DFT results

compound  symmetry  system  theory  result  experiment
orthorhombic AgLiK2Br2Cl2  Pmm2, #25  -  PBEsol  density 3.221 g/cm³; mean distance to the nearest neighbour 2.701 Å; lattice constant a 4.191 Å; lattice constant b 5.306 Å; lattice constant c 9.825 Å; mean distance from the K site to its 14 nearest neighbours 3.729 Å  -
orthorhombic Ni4Ti2HfSb4  Ama2, #40  -  HSE06  density 8.133 g/cm³; mean distance to the nearest neighbour 2.496 Å; lattice constant a 8.349 Å; lattice constant b 8.348 Å; lattice constant c 11.67 Å; mean distance from the Ni site to its 7 nearest neighbours 2.535 Å  -
rhombohedral Pd4CaO8  R-3m, #166  -  r2SCAN  density 5.365 g/cm³; mean distance to the nearest neighbour 2.066 Å; lattice constant a 6.189 Å; lattice constant c 16.62 Å; mean distance from the Pd site to its 6 nearest neighbours 2.064 Å  -
orthorhombic Y5As4Te  Immm, #71  -  r2SCAN  density 5.660 g/cm³; mean distance to the nearest neighbour 2.889 Å; lattice constant a 4.152 Å; lattice constant b 5.900 Å; lattice constant c 20.89 Å; mean distance from the Y site to its 6 nearest neighbours 2.949 Å  -
Si  Pm-3m  started as R-3m  r2SCAN+rVV10  density 2.910 g/cm³; mean distance to the nearest neighbour 2.521 Å; lattice constant a 2.521 Å; shortest distance from Si to another atom 2.521 Å  Si (cubic, Fd-3m): density 2.33 g/cm³ (298 K)
hexagonal YSc3N2  P63/mmc, #194  -  r2SCAN  density 4.120 g/cm³; mean distance to the nearest neighbour 2.396 Å; lattice constant a 3.245 Å; lattice constant c 22.25 Å; mean distance from the Y site to its 12 nearest neighbours 3.418 Å  -
antiperovskite tetracobalt nitride  -  under biaxial strain of +1.5% in the (001) plane  PBEsol  density 8.135 g/cm³; mean distance to the nearest neighbour 2.000 Å; shortest distance from Co to its first shell of neighbours 1.824 Å; longest distance from Co to its first shell of neighbours 2.643 Å; strain normal to the (001) plane -0.914 %  -
trigonal Mg2SrTe3  P-3m1, #164  -  r2SCAN  density 4.816 g/cm³; mean distance to the nearest neighbour 3.049 Å; lattice constant a 4.372 Å; lattice constant c 10.81 Å; mean distance from the Mg site to its 6 nearest neighbours 3.015 Å  -